r2SCAN + T-matrix and Boltzmann transport run on 3C-SiC, Er_Si, net charge -1 per defect, number density 1 x 10^20/cm^3, scattering by free charge carriers excluded (remark: this method missed its lab check on dopants that give free carriers; the defect's scattering is probably a little low) finished: mean defect-induced phonon scattering rate at 2 THz = 5.2 ns⁻¹, mean defect-induced phonon scattering rate at 3 THz = 430 ns⁻¹, mean defect-induced phonon scattering rate at 4 THz = 230 ns⁻¹, mean defect-induced phonon scattering rate at 6 THz = 73 ns⁻¹, mean defect-induced phonon scattering rate at 8 THz = 95 ns⁻¹, mean defect-induced phonon scattering rate at 12 THz = 73 ns⁻¹
r2SCAN + T-matrix and Boltzmann transport run on cubic BAs in F4̄3m, Alᵢ, net charge +1 per defect, number density 1 x 10^20/cm^3, scattering by free charge carriers excluded (remark: this method missed its lab check on dopants that give free carriers; rough, as its electronic state depends on the k-points) finished: mean defect-induced phonon scattering rate at 1.5 THz = 0.48 ns⁻¹, mean defect-induced phonon scattering rate at 2 THz = 1.7 ns⁻¹, mean defect-induced phonon scattering rate at 3 THz = 14 ns⁻¹, mean defect-induced phonon scattering rate at 4 THz = 97 ns⁻¹, mean defect-induced phonon scattering rate at 6 THz = 110 ns⁻¹, mean defect-induced phonon scattering rate at 8 THz = 87 ns⁻¹
PBEsol (partly with r2SCAN force constants) + T-matrix and Boltzmann transport run on zincblende BP in F4̄3m, Liᵢ, net charge +1 per defect, number density 1 x 10^20/cm^3, scattering by free charge carriers excluded (remark: the same calculation in r2SCAN missed its lab check on dopants that give free carriers) finished: mean defect-induced phonon scattering rate at 1.5 THz = 0.0093 ns⁻¹, mean defect-induced phonon scattering rate at 2 THz = 0.030 ns⁻¹, mean defect-induced phonon scattering rate at 3 THz = 0.16 ns⁻¹, mean defect-induced phonon scattering rate at 4 THz = 0.58 ns⁻¹, mean defect-induced phonon scattering rate at 6 THz = 6.0 ns⁻¹, mean defect-induced phonon scattering rate at 8 THz = 32 ns⁻¹
PBEsol (partly with r2SCAN force constants) + T-matrix and Boltzmann transport run on corundum-type Ga₂O₃, Hᵢ, net charge +1 per defect, number density 1 x 10^20/cm^3, scattering by free charge carriers excluded (remark: the same calculation in r2SCAN missed its lab check on dopants that give free carriers; the defect's scattering is probably a little low) finished: mean defect-induced phonon scattering rate at 1.5 THz = 0.65 ns⁻¹, mean defect-induced phonon scattering rate at 2 THz = 2.4 ns⁻¹, mean defect-induced phonon scattering rate at 3 THz = 28 ns⁻¹, mean defect-induced phonon scattering rate at 4 THz = 44 ns⁻¹, mean defect-induced phonon scattering rate at 6 THz = 50 ns⁻¹, mean defect-induced phonon scattering rate at 8 THz = 80 ns⁻¹
PBEsol (partly with r2SCAN force constants) + T-matrix and Boltzmann transport run on ZnInGaO₄ in R3m, Li_Ga, ordered model, q = -2, n_def = 1×10²⁰ cm⁻³, without phonon-carrier scattering (remark: the same calculation in r2SCAN missed its lab check on dopants that give free carriers; the defect's scattering is probably a little low; the real, disordered material conducts heat much less well) finished: mean defect-induced phonon scattering rate at 0.5 THz = 0.047 ns⁻¹, mean defect-induced phonon scattering rate at 1 THz = 0.73 ns⁻¹, mean defect-induced phonon scattering rate at 1.5 THz = 3.8 ns⁻¹, mean defect-induced phonon scattering rate at 2 THz = 37 ns⁻¹, mean defect-induced phonon scattering rate at 3 THz = 20 ns⁻¹, mean defect-induced phonon scattering rate at 4 THz = 46 ns⁻¹
HSE06 (partly with r2SCAN force constants) + T-matrix and Boltzmann transport run on cubic diamond (C), Siᵢ, charge state 0, 2 unpaired spins, defect concentration 1e20 cm⁻³ (remark: the same calculation in r2SCAN missed its lab check; leaves out scattering by the defect's spin or reorientation; from a small supercell, whose images affect the defect strongly) finished: mean defect-induced phonon scattering rate at 4 THz = 1.0 ns⁻¹, mean defect-induced phonon scattering rate at 6 THz = 7.2 ns⁻¹, mean defect-induced phonon scattering rate at 8 THz = 110 ns⁻¹, mean defect-induced phonon scattering rate at 12 THz = 290 ns⁻¹, mean defect-induced phonon scattering rate at 16 THz = 230 ns⁻¹, mean defect-induced phonon scattering rate at 24 THz = 140 ns⁻¹
r2SCAN + T-matrix and Boltzmann transport run on ZB GaAs, Liᵢ, net charge +1 per defect, number density 1 x 10^20/cm^3, scattering by free charge carriers excluded (remark: this method missed its lab check on dopants that give free carriers; the defect's scattering is probably a little low) finished: mean defect-induced phonon scattering rate at 0.5 THz = 0.0023 ns⁻¹, mean defect-induced phonon scattering rate at 1 THz = 0.057 ns⁻¹, mean defect-induced phonon scattering rate at 1.5 THz = 0.56 ns⁻¹, mean defect-induced phonon scattering rate at 2 THz = 7.0 ns⁻¹, mean defect-induced phonon scattering rate at 3 THz = 29 ns⁻¹, mean defect-induced phonon scattering rate at 4 THz = 5.0 ns⁻¹
PBEsol (partly with r2SCAN force constants) + T-matrix and Boltzmann transport run on zincblende AlP, S_P, net charge +1 per defect, number density 1 x 10^20/cm^3, scattering by free charge carriers excluded (remark: the same calculation in r2SCAN missed its lab check on dopants that give free carriers; the defect's scattering is probably a little low) finished: mean defect-induced phonon scattering rate at 1 THz = 0.0032 ns⁻¹, mean defect-induced phonon scattering rate at 1.5 THz = 0.019 ns⁻¹, mean defect-induced phonon scattering rate at 2 THz = 0.080 ns⁻¹, mean defect-induced phonon scattering rate at 3 THz = 1.4 ns⁻¹, mean defect-induced phonon scattering rate at 4 THz = 7.1 ns⁻¹, mean defect-induced phonon scattering rate at 6 THz = 4.4 ns⁻¹
HSE06 (partly with r2SCAN force constants) + T-matrix and Boltzmann transport run on MgO in Fm3̄m, Alᵢ, net charge +3 per defect, number density 1 x 10^20/cm^3, scattering by free charge carriers excluded (remark: the same calculation in r2SCAN missed its lab check on dopants that give free carriers; the defect's scattering is probably a little low) finished: mean defect-induced phonon scattering rate at 2 THz = 94 ns⁻¹, mean defect-induced phonon scattering rate at 3 THz = 400 ns⁻¹, mean defect-induced phonon scattering rate at 4 THz = 700 ns⁻¹, mean defect-induced phonon scattering rate at 6 THz = 280 ns⁻¹, mean defect-induced phonon scattering rate at 8 THz = 270 ns⁻¹, mean defect-induced phonon scattering rate at 12 THz = 340 ns⁻¹
r2SCAN + T-matrix and Boltzmann transport run on wurtzite GaN, Si_Ga, net charge +1 per defect, number density 1 x 10^20/cm^3, scattering by free charge carriers excluded (remark: this method missed its lab check on dopants that give free carriers; the defect's scattering is probably a little low) finished: mean defect-induced phonon scattering rate at 1 THz = 0.027 ns⁻¹, mean defect-induced phonon scattering rate at 1.5 THz = 0.14 ns⁻¹, mean defect-induced phonon scattering rate at 2 THz = 0.44 ns⁻¹, mean defect-induced phonon scattering rate at 3 THz = 2.3 ns⁻¹, mean defect-induced phonon scattering rate at 4 THz = 8.4 ns⁻¹, mean defect-induced phonon scattering rate at 6 THz = 49 ns⁻¹
r2SCAN + T-matrix and Boltzmann transport run on zincblende InP in F4̄3m, Sb_In, neutral, defect concentration 1 × 10²⁰ cm⁻³ (remark: this method missed its lab check) finished: mean defect-induced phonon scattering rate at 0.5 THz = 1.3 ns⁻¹, mean defect-induced phonon scattering rate at 1 THz = 72 ns⁻¹, mean defect-induced phonon scattering rate at 1.5 THz = 160 ns⁻¹, mean defect-induced phonon scattering rate at 2 THz = 54 ns⁻¹, mean defect-induced phonon scattering rate at 3 THz = 24 ns⁻¹
r2SCAN + T-matrix and Boltzmann transport run on AlSb in F-43m, P on Al's site, neutral, 1e20 defects/cm³ (remark: this method missed its lab check) finished: mean defect-induced phonon scattering rate at 0.5 THz = 0.48 ns⁻¹, mean defect-induced phonon scattering rate at 1 THz = 15 ns⁻¹, mean defect-induced phonon scattering rate at 1.5 THz = 190 ns⁻¹, mean defect-induced phonon scattering rate at 2 THz = 70 ns⁻¹, mean defect-induced phonon scattering rate at 3 THz = 46 ns⁻¹
r2SCAN + T-matrix and Boltzmann transport run on β-Si₃N₄, Ta_Si, net charge +1 per defect, number density 1 x 10^20/cm^3, scattering by free charge carriers excluded (remark: this method missed its lab check on dopants that give free carriers; the defect's scattering is probably a little low; this method makes the pure crystal's conductivity far too high) finished: mean defect-induced phonon scattering rate at 2 THz = 12 ns⁻¹, mean defect-induced phonon scattering rate at 3 THz = 340 ns⁻¹, mean defect-induced phonon scattering rate at 4 THz = 490 ns⁻¹, mean defect-induced phonon scattering rate at 6 THz = 120 ns⁻¹, mean defect-induced phonon scattering rate at 8 THz = 120 ns⁻¹, mean defect-induced phonon scattering rate at 12 THz = 110 ns⁻¹
PBEsol (partly with r2SCAN force constants) + T-matrix and Boltzmann transport run on zincite (ZnO), Au_Zn, 1×10²⁰ cm⁻³ defects in the -1 charge state, Au displaced from the lattice site on relaxation, without phonon–carrier scattering (remark: the same calculation in r2SCAN missed its lab check on dopants that give free carriers; the defect's scattering is probably a little low) finished: mean defect-induced phonon scattering rate at 1.5 THz = 100 ns⁻¹, mean defect-induced phonon scattering rate at 2 THz = 110 ns⁻¹, mean defect-induced phonon scattering rate at 3 THz = 66 ns⁻¹, mean defect-induced phonon scattering rate at 4 THz = 63 ns⁻¹
PBEsol (partly with r2SCAN force constants) + T-matrix and Boltzmann transport run on zincblende GaP in F4̄3m, Ta_Ga, charge state 0, 2 unpaired spins, defect concentration 1e20 cm⁻³ (remark: the same calculation in r2SCAN missed its lab check; leaves out scattering by the defect's spin or reorientation; from a small supercell, whose images affect the defect strongly) finished: mean defect-induced phonon scattering rate at 0.5 THz = 0.042 ns⁻¹, mean defect-induced phonon scattering rate at 1 THz = 0.89 ns⁻¹, mean defect-induced phonon scattering rate at 1.5 THz = 9.1 ns⁻¹, mean defect-induced phonon scattering rate at 2 THz = 120 ns⁻¹, mean defect-induced phonon scattering rate at 3 THz = 57 ns⁻¹
r2SCAN + T-matrix and Boltzmann transport run on diamond cubic Si in Fd3̄m, Mo_Si, charge state 0, 2 unpaired spins, defect concentration 1e20 cm⁻³ (remark: this method missed its lab check; leaves out scattering by the defect's spin or reorientation) finished: mean defect-induced phonon scattering rate at 1 THz = 0.32 ns⁻¹, mean defect-induced phonon scattering rate at 1.5 THz = 2.4 ns⁻¹, mean defect-induced phonon scattering rate at 2 THz = 19 ns⁻¹, mean defect-induced phonon scattering rate at 3 THz = 130 ns⁻¹, mean defect-induced phonon scattering rate at 4 THz = 150 ns⁻¹, mean defect-induced phonon scattering rate at 6 THz = 110 ns⁻¹
PBEsol (partly with r2SCAN force constants) + T-matrix and Boltzmann transport run on α-Al₂O₃ in R3̄c, Hᵢ, net charge +1 per defect, number density 1 x 10^20/cm^3, scattering by free charge carriers excluded (remark: the same calculation in r2SCAN missed its lab check on dopants that give free carriers; the defect's scattering is probably a little low) finished: mean defect-induced phonon scattering rate at 2 THz = 0.16 ns⁻¹, mean defect-induced phonon scattering rate at 3 THz = 0.94 ns⁻¹, mean defect-induced phonon scattering rate at 4 THz = 3.7 ns⁻¹, mean defect-induced phonon scattering rate at 6 THz = 39 ns⁻¹, mean defect-induced phonon scattering rate at 8 THz = 66 ns⁻¹, mean defect-induced phonon scattering rate at 12 THz = 93 ns⁻¹
PBEsol (partly with r2SCAN force constants) + T-matrix and Boltzmann transport run on Ge-I, Cd_Ge, net charge -2 per defect, number density 1 x 10^20/cm^3, scattering by free charge carriers excluded (remark: the same calculation in r2SCAN missed its lab check on dopants that give free carriers; the host's gap nearly or wholly closes in this functional; sensitive to a small gap between the defect's levels) finished: mean defect-induced phonon scattering rate at 0.5 THz = 0.088 ns⁻¹, mean defect-induced phonon scattering rate at 1 THz = 2.4 ns⁻¹, mean defect-induced phonon scattering rate at 1.5 THz = 150 ns⁻¹, mean defect-induced phonon scattering rate at 2 THz = 97 ns⁻¹, mean defect-induced phonon scattering rate at 3 THz = 59 ns⁻¹, mean defect-induced phonon scattering rate at 4 THz = 5.7 ns⁻¹
PBEsol (partly with r2SCAN force constants) + T-matrix and Boltzmann transport run on zincblende GeSi, Mg_Ge, ordered structure, neutral charge state, 2 unpaired electrons, defect concentration 1×10²⁰ cm⁻³ (remark: the same calculation in r2SCAN missed its lab check; leaves out scattering by the defect's spin or reorientation; the change in the bonds probably reaches beyond the atoms calculated; rough, as its electronic state depends on the k-points; the real, disordered material conducts heat much less well) finished: mean defect-induced phonon scattering rate at 0.5 THz = 0.090 ns⁻¹, mean defect-induced phonon scattering rate at 1 THz = 1.6 ns⁻¹, mean defect-induced phonon scattering rate at 1.5 THz = 12 ns⁻¹, mean defect-induced phonon scattering rate at 2 THz = 100 ns⁻¹, mean defect-induced phonon scattering rate at 3 THz = 84 ns⁻¹, mean defect-induced phonon scattering rate at 4 THz = 78 ns⁻¹
PBEsol (partly with r2SCAN force constants) + T-matrix and Boltzmann transport run on BN in F-43m, S on N's site, charge +1, no free-carrier scattering, 1e20 defects/cm³ (remark: the same calculation in r2SCAN missed its lab check on dopants that give free carriers; the defect's scattering is probably a little low) finished: mean defect-induced phonon scattering rate at 3 THz = 0.064 ns⁻¹, mean defect-induced phonon scattering rate at 4 THz = 0.22 ns⁻¹, mean defect-induced phonon scattering rate at 6 THz = 1.4 ns⁻¹, mean defect-induced phonon scattering rate at 8 THz = 6.3 ns⁻¹, mean defect-induced phonon scattering rate at 12 THz = 130 ns⁻¹, mean defect-induced phonon scattering rate at 16 THz = 99 ns⁻¹
HSE06 (partly with r2SCAN force constants) + T-matrix and Boltzmann transport run on bixbyite In₂O₃, Co_In, S₆ site of the In sublattice, no net charge, 1x10^20 defects per cm^3 (remark: the same calculation in r2SCAN missed its lab check) finished: mean defect-induced phonon scattering rate at 0.5 THz = 0.011 ns⁻¹, mean defect-induced phonon scattering rate at 1 THz = 0.16 ns⁻¹, mean defect-induced phonon scattering rate at 1.5 THz = 0.73 ns⁻¹, mean defect-induced phonon scattering rate at 2 THz = 2.4 ns⁻¹, mean defect-induced phonon scattering rate at 3 THz = 24 ns⁻¹, mean defect-induced phonon scattering rate at 4 THz = 33 ns⁻¹
PBEsol (partly with r2SCAN force constants) + T-matrix and Boltzmann transport run on baddeleyite-type HfO₂, Hf vacancy, net charge -4 per defect, number density 1 x 10^20/cm^3, scattering by free charge carriers excluded (remark: the same calculation in r2SCAN missed its lab check on dopants that give free carriers; the defect's scattering is probably a little low; the change in the bonds probably reaches beyond the atoms calculated; the host's anharmonic force constants fit less well than usual; a lower structure may have been missed; this charge state may not be the stable one) finished: mean defect-induced phonon scattering rate at 1.5 THz = 36 ns⁻¹, mean defect-induced phonon scattering rate at 2 THz = 120 ns⁻¹, mean defect-induced phonon scattering rate at 3 THz = 140 ns⁻¹, mean defect-induced phonon scattering rate at 4 THz = 120 ns⁻¹, mean defect-induced phonon scattering rate at 6 THz = 140 ns⁻¹, mean defect-induced phonon scattering rate at 8 THz = 160 ns⁻¹
HSE06 (partly with r2SCAN force constants) + T-matrix and Boltzmann transport run on cubic GaSb, C_Ga, net charge +1 per defect, number density 1 x 10^20/cm^3, scattering by free charge carriers excluded (remark: the same calculation in r2SCAN missed its lab check on dopants that give free carriers; the defect's scattering is probably a little low) finished: mean defect-induced phonon scattering rate at 0.5 THz = 0.025 ns⁻¹, mean defect-induced phonon scattering rate at 1 THz = 0.65 ns⁻¹, mean defect-induced phonon scattering rate at 1.5 THz = 14 ns⁻¹, mean defect-induced phonon scattering rate at 2 THz = 57 ns⁻¹, mean defect-induced phonon scattering rate at 3 THz = 41 ns⁻¹
HSE06 (partly with r2SCAN force constants) + T-matrix and Boltzmann transport run on wurtzite AlN in P6₃mc, Znᵢ, neutral, defect concentration 1 × 10²⁰ cm⁻³ (remark: the same calculation in r2SCAN missed its lab check) finished: mean defect-induced phonon scattering rate at 2 THz = 3.2 ns⁻¹, mean defect-induced phonon scattering rate at 3 THz = 23 ns⁻¹, mean defect-induced phonon scattering rate at 4 THz = 170 ns⁻¹, mean defect-induced phonon scattering rate at 6 THz = 160 ns⁻¹, mean defect-induced phonon scattering rate at 8 THz = 160 ns⁻¹, mean defect-induced phonon scattering rate at 12 THz = 190 ns⁻¹